Relaxed structures from a DFT study of As on Se's site at the Se core of the 30° Shockley partial in ZnSe (F-43m)

They can include metastable forms and reference structures, such as a clean host or a free molecule. Learned potentials proposed many of the starting structures, and made any amorphous part.

The defect in the dipole's cell (AsSe287Zn288, charge +2, net moment 1 μB), relaxed in r2SCAN:
576
Lattice="21.4935 -19.6491 0.9503 20.2659 19.6491 -1.1305 0 0 16.0278" pbc="T T T"
Zn 13.334 10.18 -0.454
Zn 27.242 10.269 -0.509
Se 27.255 12.711 -0.461
Se 22.657 6.14 -0.353
Zn 17.975 6.901 -0.357
Zn 24.951 6.985 -0.411
Se 17.978 9.362 -0.384
Se 24.94 9.428 -0.424
Zn 20.293 10.199 -0.376
Se 13.365 12.652 -0.443
Se 20.32 12.656 -0.35
Zn 15.696 13.456 -0.366
Zn 22.632 13.497 -0.377
Zn 22.719 3.695 -0.275
Se 22.68 15.951 -0.304
Zn 18.085 16.755 -0.268
Se 25.249 -0.413 -0.074
Zn 20.654 0.414 -0.084
Zn 27.495 0.472 -0.097
Zn 13.764 0.334 -0.009
Se 23.13 -3.676 0.095
Zn 18.501 -2.888 0.108
Zn 25.437 -2.87 0.116
Se 16.219 -3.738 0.194
Se 30.212 -3.617 0.226
Zn 16.253 -6.181 0.264
Zn 30.193 -6.118 0.311
Se 13.963 -7.043 0.383
Zn 11.703 -3.012 0.536
Zn 9.31 -6.147 0.575
Zn 32.566 -2.914 0.572
Se 9.328 -3.693 0.67
Se 37.244 -3.728 0.661
Zn 4.724 -2.846 0.774
Se 39.703 -0.432 0.802
Se 4.813 -0.389 0.884
Se 32.776 -0.418 0.861
Zn 2.528 0.441 0.949
Zn 37.421 0.407 0.858
Zn 9.363 0.5 0.895
Se 37.581 2.855 1.064
Zn 5.065 3.722 1.149
As 11.499 -0.634 1.193
Se 9.739 2.902 1.223
Zn 33.081 3.787 1.207
Se 33.063 6.203 1.282
Zn 7.478 6.966 1.311
Zn 30.748 0.67 1.403
Se 30.75 3.035 1.453
Zn 12.138 3.564 1.516
Se 12.152 6.046 1.492
Zn 28.404 7.027 1.465
Se 28.4 9.454 1.482
Se 26.122 6.166 1.589
Zn 14.476 6.88 1.589
Zn 21.478 6.947 1.648
Se 14.492 9.35 1.556
Se 21.464 9.396 1.625
Zn 16.814 10.176 1.615
Zn 23.771 10.233 1.586
Se 16.846 12.639 1.637
Se 23.784 12.681 1.618
Zn 26.091 13.516 1.554
Se 16.933 2.828 1.695
Se 23.892 2.865 1.738
Zn 19.242 3.666 1.728
Zn 26.156 3.73 1.66
Se 19.17 6.115 1.653
Zn 19.166 13.471 1.657
Se 19.22 15.929 1.729
Zn 21.539 16.778 1.71
Se 21.802 -0.417 1.941
Se 28.71 -0.401 1.934
Zn 17.233 0.4 1.911
Zn 24.079 0.424 1.917
Se 14.964 -0.503 1.98
Se 24.227 -16.757 2.091
Zn 19.634 -15.948 2.131
Se 19.66 -3.693 2.124
Se 26.644 -3.659 2.142
Zn 21.956 -2.868 2.092
Se 19.698 -13.498 2.213
Se 26.638 -13.472 2.185
Zn 22.016 -12.666 2.178
Se 22.041 -10.211 2.211
Zn 24.358 -9.393 2.21
Se 24.358 -6.932 2.188
Zn 19.711 -6.144 2.198
Zn 26.676 -6.131 2.223
Zn 15.076 -2.962 2.207
Zn 28.969 -2.886 2.186
Zn 15.127 -12.674 2.308
Se 29.008 -10.214 2.274
Zn 17.425 -9.416 2.271
Se 17.408 -6.972 2.27
Se 31.361 -6.946 2.334
Se 15.116 -10.245 2.363
Zn 31.339 -9.431 2.375
Zn 12.807 -6.341 2.416
Se 12.852 -3.93 2.445
Zn 10.454 -9.417 2.502
Zn 33.699 -6.181 2.506
Se 10.453 -6.985 2.559
Se 33.746 -3.702 2.578
Zn 8.155 -2.862 2.683
Zn 36.1 -2.909 2.669
Se 5.85 -3.687 2.761
Se 8.143 -0.402 2.821
Zn 40.854 0.416 2.82
Se 1.382 -0.411 2.946
Se 36.246 -0.441 2.85
Zn 5.891 0.472 2.919
Zn 34 0.458 2.887
Zn 36.477 3.704 3.083
Se 6.217 2.904 3.156
Se 34.15 2.884 3.191
Zn 8.581 3.679 3.244
Se 8.638 6.138 3.324
Zn 31.906 7.013 3.305
Se 11.006 9.374 3.441
Zn 29.551 3.827 3.473
Se 29.583 6.236 3.455
Zn 10.986 6.893 3.479
Zn 27.237 10.262 3.499
Se 27.245 12.699 3.541
Se 13.416 2.781 3.563
Se 15.673 6.093 3.605
Zn 24.949 6.98 3.597
Se 17.984 9.375 3.623
Se 24.936 9.422 3.583
Zn 13.333 10.177 3.552
Zn 20.299 10.205 3.631
Se 13.364 12.65 3.563
Zn 15.695 13.455 3.641
Zn 22.632 13.497 3.631
Se 11.578 -0.64 3.664
Se 20.427 2.855 3.749
Se 27.328 2.896 3.67
Zn 15.732 3.638 3.679
Zn 22.717 3.692 3.732
Se 22.655 6.137 3.654
Zn 17.991 6.919 3.652
Se 20.32 12.659 3.656
Se 22.674 15.949 3.701
Zn 18.085 16.754 3.743
Se 25.249 -0.413 3.941
Zn 20.624 0.412 3.926
Zn 27.495 0.472 3.914
Se 18.34 -0.428 3.952
Zn 13.812 0.377 3.951
Se 20.759 -16.78 4.127
Zn 23.08 -15.934 4.1
Se 23.13 -3.675 4.112
Zn 18.498 -2.877 4.122
Zn 25.437 -2.869 4.128
Se 23.162 -13.481 4.177
Zn 18.563 -12.674 4.229
Zn 25.485 -12.658 4.191
Se 25.524 -10.197 4.217
Zn 20.884 -9.401 4.22
Se 20.872 -6.947 4.207
Se 27.866 -6.919 4.239
Zn 23.182 -6.133 4.188
Se 16.216 -3.719 4.228
Se 30.213 -3.617 4.233
Se 16.247 -13.505 4.305
Se 18.572 -10.226 4.272
Zn 27.849 -9.393 4.27
Zn 16.246 -6.167 4.28
Zn 30.194 -6.118 4.318
Zn 13.962 -9.464 4.39
Se 13.962 -7.038 4.431
Zn 11.64 -3.047 4.37
Se 11.626 -10.21 4.49
Zn 9.294 -6.152 4.578
Se 9.302 -3.708 4.648
Zn 32.567 -2.914 4.58
Se 37.244 -3.728 4.669
Zn 4.718 -2.854 4.783
Se 39.704 -0.434 4.819
Zn 9.418 0.394 4.775
Se 4.786 -0.399 4.908
Se 32.777 -0.418 4.869
Zn 37.422 0.405 4.87
Zn 2.511 0.441 4.968
Se 37.581 2.853 5.074
Se 9.815 2.796 5.214
Zn 5.063 3.721 5.163
Zn 33.082 3.793 5.217
Se 33.063 6.209 5.292
Zn 7.48 6.963 5.322
Zn 30.75 0.674 5.412
Se 30.751 3.039 5.462
Zn 12.19 3.56 5.529
Se 12.159 6.046 5.497
Zn 28.406 7.033 5.472
Se 28.406 9.461 5.489
Se 26.124 6.167 5.597
Zn 14.481 6.887 5.597
Se 14.494 9.357 5.564
Se 21.467 9.399 5.633
Zn 16.816 10.18 5.623
Zn 23.774 10.236 5.594
Se 16.848 12.644 5.645
Se 23.787 12.683 5.623
Zn 26.095 13.521 5.558
Se 16.938 2.844 5.706
Se 23.888 2.866 5.747
Zn 19.243 3.671 5.739
Zn 26.154 3.731 5.668
Se 19.177 6.121 5.661
Zn 21.483 6.95 5.656
Zn 19.17 13.473 5.666
Se 19.226 15.931 5.739
Zn 21.547 16.777 5.722
Se 28.713 -0.4 5.942
Zn 17.152 0.401 5.931
Zn 24.061 0.424 5.925
Se 14.873 -0.437 5.994
Se 21.779 -0.414 5.951
Se 24.224 -16.757 6.097
Zn 19.633 -15.949 6.142
Se 19.645 -3.682 6.142
Zn 21.944 -2.864 6.104
Se 19.7 -13.5 6.223
Se 26.638 -13.473 6.194
Zn 22.017 -12.667 6.189
Se 22.044 -10.212 6.22
Zn 24.36 -9.393 6.219
Se 24.361 -6.932 6.197
Zn 19.703 -6.135 6.21
Zn 26.678 -6.13 6.231
Se 26.647 -3.658 6.151
Zn 15.009 -2.887 6.197
Zn 28.971 -2.886 6.194
Zn 15.125 -12.661 6.326
Se 29.01 -10.217 6.281
Zn 17.422 -9.402 6.284
Se 17.399 -6.956 6.289
Se 31.362 -6.947 6.34
Se 15.113 -10.229 6.393
Zn 31.341 -9.432 6.38
Zn 12.776 -6.183 6.409
Se 12.746 -3.756 6.403
Zn 10.458 -9.394 6.506
Zn 33.7 -6.182 6.513
Se 10.453 -6.961 6.561
Se 33.746 -3.702 6.585
Zn 36.101 -2.909 6.677
Zn 8.174 -2.837 6.685
Se 5.865 -3.684 6.76
Se 8.242 -0.395 6.779
Zn 40.864 0.414 6.837
Se 36.244 -0.443 6.86
Zn 5.98 0.445 6.89
Zn 34.001 0.459 6.895
Se 1.393 -0.413 6.974
Se 6.242 2.891 7.147
Zn 36.477 3.705 7.092
Se 34.15 2.886 7.198
Zn 8.615 3.635 7.215
Se 8.651 6.111 7.313
Zn 31.907 7.031 7.312
Se 11.007 9.377 7.447
Zn 29.551 3.835 7.48
Se 29.586 6.245 7.463
Zn 10.987 6.896 7.479
Zn 27.237 10.264 7.505
Se 27.242 12.7 7.548
Se 13.424 2.811 7.583
Se 15.68 6.107 7.613
Zn 24.949 6.98 7.605
Se 17.99 9.383 7.63
Se 24.937 9.422 7.59
Zn 13.334 10.18 7.56
Zn 20.304 10.211 7.638
Se 13.366 12.653 7.571
Zn 15.697 13.457 7.649
Zn 22.641 13.503 7.637
Se 27.329 2.9 7.677
Zn 15.73 3.651 7.686
Zn 22.712 3.691 7.742
Se 22.655 6.137 7.662
Zn 17.996 6.927 7.658
Se 20.328 12.665 7.664
Se 22.696 15.955 7.709
Se 11.496 -0.552 7.771
Se 20.422 2.856 7.76
Zn 18.09 16.753 7.752
Se 25.247 -0.411 7.943
Zn 20.589 0.41 7.935
Zn 27.493 0.475 7.918
Se 18.296 -0.415 7.967
Zn 13.658 0.376 8.006
Se 20.764 -16.782 8.136
Zn 23.085 -15.938 8.11
Se 23.129 -3.674 8.116
Zn 18.452 -2.862 8.129
Zn 25.436 -2.868 8.134
Se 23.165 -13.484 8.186
Zn 18.564 -12.672 8.236
Zn 25.487 -12.66 8.199
Se 25.526 -10.198 8.224
Zn 20.886 -9.4 8.227
Se 20.873 -6.947 8.211
Se 27.868 -6.918 8.245
Zn 23.182 -6.132 8.194
Se 16.155 -3.681 8.224
Se 30.214 -3.618 8.24
Se 16.249 -13.504 8.313
Se 18.575 -10.224 8.277
Zn 27.85 -9.392 8.274
Zn 16.218 -6.128 8.286
Zn 30.196 -6.12 8.325
Zn 13.942 -9.385 8.394
Se 13.914 -6.946 8.431
Zn 11.576 -2.841 8.424
Se 11.624 -10.189 8.498
Zn 9.288 -6.143 8.58
Zn 32.567 -2.914 8.586
Se 9.289 -3.712 8.655
Se 37.247 -3.727 8.677
Zn 4.746 -2.848 8.787
Se 39.707 -0.435 8.831
Zn 9.57 0.399 8.819
Se 4.866 -0.392 8.91
Se 32.775 -0.418 8.875
Zn 37.424 0.404 8.878
Zn 2.574 0.434 8.976
Se 37.585 2.851 9.08
Se 9.8 2.839 9.236
Zn 5.084 3.71 9.155
Zn 33.082 3.798 9.222
Se 33.062 6.215 9.296
Zn 7.488 6.958 9.305
Zn 30.748 0.677 9.416
Se 30.752 3.042 9.467
Zn 12.163 3.59 9.515
Se 12.16 6.071 9.507
Zn 28.407 7.04 9.48
Se 28.407 9.468 9.497
Se 26.125 6.17 9.604
Zn 14.484 6.894 9.604
Se 14.498 9.364 9.573
Se 21.469 9.401 9.64
Zn 16.82 10.185 9.631
Zn 23.776 10.24 9.601
Se 23.794 12.688 9.632
Zn 26.103 13.529 9.567
Se 16.928 2.845 9.717
Zn 19.234 3.669 9.75
Zn 26.153 3.733 9.675
Se 19.174 6.12 9.67
Zn 21.481 6.951 9.664
Se 16.853 12.648 9.653
Zn 19.175 13.476 9.673
Se 19.237 15.933 9.746
Zn 21.562 16.779 9.727
Se 23.888 2.866 9.754
Se 21.78 -0.415 9.944
Se 28.712 -0.398 9.945
Zn 24.061 0.424 9.926
Se 14.813 -0.421 10.046
Zn 17.106 0.402 9.96
Se 24.243 -16.761 10.1
Zn 19.637 -15.951 10.149
Se 19.634 -3.683 10.131
Zn 21.935 -2.865 10.103
Se 19.703 -13.502 10.227
Se 26.647 -13.481 10.196
Zn 22.019 -12.668 10.195
Se 22.046 -10.213 10.225
Zn 24.362 -9.394 10.225
Se 24.362 -6.933 10.201
Zn 19.698 -6.134 10.209
Zn 26.679 -6.129 10.236
Se 26.647 -3.658 10.155
Zn 14.973 -2.864 10.225
Zn 28.972 -2.885 10.199
Zn 15.121 -12.645 10.322
Se 29.012 -10.22 10.28
Zn 17.419 -9.395 10.282
Se 17.392 -6.951 10.276
Se 31.363 -6.947 10.347
Se 15.106 -10.21 10.375
Zn 31.342 -9.433 10.386
Zn 12.741 -6.097 10.438
Zn 10.459 -9.379 10.516
Zn 33.701 -6.182 10.52
Se 12.678 -3.653 10.459
Se 10.444 -6.945 10.573
Se 33.746 -3.702 10.592
Zn 8.201 -2.852 10.692
Zn 36.1 -2.909 10.684
Se 5.881 -3.674 10.776
Se 8.358 -0.398 10.805
Zn 40.881 0.414 10.839
Se 36.242 -0.442 10.865
Zn 6.065 0.44 10.904
Zn 33.998 0.46 10.899
Se 1.416 -0.411 10.969
Zn 36.477 3.705 11.092
Se 6.248 2.892 11.154
Se 34.15 2.886 11.201
Zn 8.598 3.686 11.211
Se 8.645 6.148 11.32
Zn 31.907 7.03 11.318
Zn 29.552 3.835 11.486
Se 29.586 6.245 11.469
Zn 10.989 6.903 11.491
Se 11.009 9.383 11.458
Zn 27.238 10.268 11.513
Se 13.384 2.793 11.578
Se 15.67 6.091 11.622
Zn 24.948 6.983 11.611
Se 17.987 9.377 11.637
Se 24.938 9.425 11.598
Zn 13.336 10.181 11.568
Zn 20.302 10.209 11.645
Se 13.367 12.654 11.579
Se 27.245 12.706 11.56
Zn 22.644 13.504 11.645
Se 27.33 2.9 11.682
Zn 15.703 3.629 11.691
Zn 22.712 3.692 11.749
Se 22.655 6.138 11.67
Zn 17.987 6.918 11.664
Se 20.33 12.664 11.671
Zn 15.698 13.458 11.656
Se 22.705 15.957 11.72
Se 20.421 2.855 11.768
Zn 18.09 16.754 11.755
Se 25.249 -0.412 11.944
Zn 20.607 0.41 11.931
Zn 27.494 0.475 11.923
Se 18.322 -0.424 11.955
Zn 13.585 0.359 12.027
Se 20.772 -16.782 12.141
Zn 23.096 -15.941 12.11
Se 23.129 -3.675 12.114
Zn 18.456 -2.872 12.126
Zn 25.435 -2.869 12.137
Se 23.169 -13.486 12.191
Zn 18.565 -12.673 12.237
Zn 25.492 -12.663 12.199
Se 25.528 -10.201 12.229
Zn 20.886 -9.401 12.229
Se 20.872 -6.948 12.209
Zn 23.181 -6.133 12.197
Se 16.163 -3.697 12.216
Se 30.214 -3.618 12.246
Se 16.248 -13.503 12.305
Se 18.574 -10.226 12.273
Zn 27.852 -9.394 12.275
Se 27.868 -6.919 12.25
Zn 16.224 -6.142 12.283
Zn 30.195 -6.119 12.331
Zn 13.943 -9.392 12.384
Se 13.917 -6.954 12.41
Se 11.624 -10.191 12.502
Zn 11.582 -2.834 12.535
Zn 9.292 -6.137 12.597
Zn 32.567 -2.914 12.593
Se 9.296 -3.703 12.689
Se 37.248 -3.726 12.683
Zn 4.756 -2.843 12.8
Se 39.706 -0.433 12.826
Zn 9.483 0.429 12.843
Se 4.89 -0.386 12.907
Se 32.775 -0.418 12.88
Zn 37.424 0.407 12.879
Zn 2.589 0.432 12.974
Se 11.643 -0.514 13.113
Se 37.585 2.854 13.083
Se 9.747 2.87 13.237
Zn 5.081 3.711 13.158
Zn 33.081 3.792 13.227
Se 33.062 6.208 13.3
Zn 7.48 6.974 13.315
Zn 30.747 0.673 13.421
Se 30.751 3.038 13.472
Zn 12.117 3.562 13.504
Se 12.152 6.049 13.519
Zn 28.406 7.036 13.486
Se 28.406 9.464 13.504
Se 26.125 6.169 13.61
Zn 14.475 6.88 13.61
Se 14.494 9.352 13.58
Se 21.467 9.4 13.647
Zn 16.815 10.177 13.637
Zn 23.774 10.24 13.608
Se 23.795 12.689 13.642
Zn 26.103 13.532 13.576
Se 16.923 2.828 13.722
Zn 26.156 3.733 13.681
Se 19.17 6.117 13.676
Zn 21.478 6.949 13.67
Se 16.85 12.641 13.659
Zn 19.171 13.472 13.678
Zn 21.55 16.779 13.728
Se 23.892 2.866 13.759
Zn 19.23 3.667 13.755
Se 19.229 15.931 13.75
Se 21.794 -0.416 13.945
Zn 24.072 0.424 13.93
Se 14.938 -0.464 14.049
Se 28.71 -0.4 13.952
Zn 17.198 0.388 13.969
Se 24.242 -16.762 14.108
Se 19.647 -3.691 14.127
Zn 21.945 -2.867 14.105
Zn 19.638 -15.95 14.151
Se 19.701 -13.5 14.231
Se 26.644 -13.479 14.202
Zn 22.019 -12.668 14.197
Se 22.044 -10.213 14.23
Zn 24.361 -9.394 14.23
Se 24.36 -6.933 14.207
Zn 19.705 -6.141 14.21
Zn 26.678 -6.132 14.242
Se 26.646 -3.66 14.16
Zn 15.028 -2.904 14.245
Zn 28.97 -2.886 14.206
Zn 15.124 -12.664 14.319
Se 29.009 -10.208 14.29
Zn 17.424 -9.41 14.283
Se 17.401 -6.966 14.271
Se 15.113 -10.232 14.36
Zn 31.341 -9.428 14.395
Se 31.362 -6.943 14.355
Zn 10.459 -9.395 14.525
Zn 12.78 -6.195 14.457
Zn 33.7 -6.18 14.527
Se 12.757 -3.769 14.499
Se 10.455 -6.96 14.581
Se 33.746 -3.7 14.599
Zn 36.1 -2.908 14.689
Zn 8.201 -2.828 14.716
Se 5.887 -3.669 14.796
Zn 40.869 0.416 14.836
Se 8.301 -0.374 14.873
Se 36.244 -0.441 14.869
Zn 6.011 0.45 14.945
Zn 33.999 0.458 14.905
Se 1.402 -0.41 14.956
Zn 36.477 3.704 15.099
Se 6.225 2.9 15.172
Se 34.15 2.884 15.208
Zn 8.567 3.707 15.22
Se 8.635 6.161 15.332
Zn 31.906 7.012 15.324
Zn 29.551 3.827 15.493
Se 29.583 6.236 15.475
Zn 10.984 6.902 15.496
Se 11.007 9.381 15.464
Se 13.346 2.724 15.594
Se 15.654 6.059 15.628
Se 27.329 2.896 15.689
Zn 15.692 3.594 15.696
Se 20.43 2.855 15.769
Se 18.381 -0.438 15.967
Se 20.767 -16.78 16.147
Zn 23.09 -15.938 16.115
Se 23.166 -13.483 16.197
Zn 18.563 -12.675 16.244
Zn 25.489 -12.66 16.205
Se 25.525 -10.199 16.237
Zn 20.884 -9.402 16.236
Se 20.871 -6.949 16.218
Zn 23.181 -6.134 16.204
Se 16.247 -13.505 16.313
Se 18.572 -10.227 16.283
Zn 27.849 -9.393 16.288
Se 27.866 -6.919 16.26
Zn 13.962 -9.468 16.387
Se 11.626 -10.211 16.508
